## cyclo[CH(SiH3)CHCHCHCH]/TiSi(210) (Si termination, b < c < a)
rev-vdW-DF2 results
longest C-C bond length within the adsorbate: 1.48 Å